DFT results

crystal	space group	system	functional	remark	result
O₇Sc₂Zr₂	C2/m	-	optB88-vdW	-	volume 14.8 Å³ per atom
NiTi	Pnma	(100) surface, 10.2 Å film	v2-sregTM	-	work function 3.36 eV
LaLuO₃	R-3	-	SCAN	doubtful: it includes the strain energy of another functional's geometry	formation energy -3.79 eV per atom
Pb₇STe₆	P-1	neutral V_Pb (site 2 of 4), supercell size: 28 atoms	DFT-r2SCAN	-	mean outward shift of the defect site's first shell of neighbours -0.023 Å; largest shift of a host atom 0.208 Å